Q: What does PW91 give for HfTi2Nb3C5N in Cm (remark: doubtful: it includes the strain energy of another functional's geometry)?
A: The energy of mixing ΔE_mix (reference states: HfTi2Nb3N6 and HfTi2Nb3C6, both in space group C2/m) is -24.25 meV atom⁻¹.